Computed values

[LDA] monoclinic Pt₃PdSi₄ (space group Pm, #6), (100) in-plane biaxial strain of +2.4%: density of states N(E) averaged over approximately E_F ± 0.2 eV = 0.258 states/eV per atom